DFT results

With DFT-PBEsol, we obtain for an As-for-Si substitution in A15 Cr3Si (1 of 8 replaced) a lattice constant a of 4.472 Å, a mean distance from the doped site to its 12 nearest neighbours of 2.519 Å and a change in volume per atom of 0.458 %. With DFT-r2SCAN, we obtain for C3Ga3Sc (P-6m2) a lattice constant a of 3.440 Å, a lattice constant c of 9.523 Å, a density of 4.936 g/cm³, a mean distance to the nearest neighbour of 2.020 Å and a shortest distance between two atoms of 1.986 Å. With DFT-PBE, we obtain for SiC (I-4m2) (under +0.5% of biaxial strain in the (001) plane) a lattice constant a of 3.112 Å and a lattice constant c of 4.380 Å. Calculations on a S-for-As substitution (site 2 of 4) in Al5As6Ga (Pmm2) (1 of 12 replaced) with DFT-PBEsol yield a lattice constant a of 4.041 Å, a lattice constant b of 11.99 Å, a lattice constant c of 5.653 Å, a mean distance from the doped site to its 4 nearest neighbours of 2.453 Å and a change in volume per atom of -0.695 %. With DFT-PBEsol, we obtain for a Bi-for-Zr substitution in a sheet of Se2Zr (1 of 12 replaced) a lattice constant a of 3.665 Å, a height between the outermost atoms of 3.482 Å, a mean distance from the doped site to its 6 nearest neighbours of 2.934 Å and a change in area per atom of 1.373 %. Calculations on a Ga-for-Zn substitution (site 1 of 2) in α-O8V2Zn3 (1 of 6 replaced) with DFT-PBE yield a lattice constant a of 6.142 Å, a lattice constant b of 11.66 Å, a lattice constant c of 8.360 Å, a mean distance from the doped site to its 6 nearest neighbours of 2.033 Å and a change in volume per atom of -0.704 %. With DFT-PBE, we obtain for SnSi5C6 (Cm) a lattice constant a of 16.56 Å, a lattice constant b of 3.170 Å and a lattice constant c of 5.219 Å. With DFT-PBEsol, we obtain for a Cd-for-Li substitution in BaF6Li2Sr (P4/mmm) (doped with 25% cadmium) a lattice constant a of 3.898 Å, a lattice constant c of 9.835 Å, a mean distance from the doped site to its 6 nearest neighbours of 2.479 Å and a change in volume per atom of 26.50 %.